| formula | space group | method | result |
|---|---|---|---|
| EuNi5 | P6/mmm | DFT (r2SCAN) | reflectivity for light of wavelength 450 nm 58 %; reflectivity for light of wavelength 550 nm 61 %; reflectivity for light of wavelength 633 nm 62 %; reflectivity for light of wavelength 650 nm 62 % |
| Ca₂AlGeP | P2₁/m | DFT (r2SCAN) | electron m* (∥ b) 0.14 m0; effective mass of electrons at an angle of 5° to the normal of the ab plane 0.42 m0; electron m* at 5° relative to the a axis 1.1 m0 |
| C10H16O3 | P21 | r2SCAN+rVV10 shifted to the HSE06 gap | photon energy hν at the 1 per micron onset of direct absorption 6.45 eV; calculated E_onset − Eg 0.66 eV; photon energy hν at the 10 per micron onset of direct absorption 7.72 eV; direct contribution to the absorption coefficient at 589 nm 0.00 per μm; theoretical maximum power conversion efficiency of a 0.5 μm thick solar cell from direct absorption 0.0 % |
| ZrAgAuZn | F4̄3m | DFT (r2SCAN) | reflectance dip wavelength 470 nm; dip reflectivity R_dip 38 % |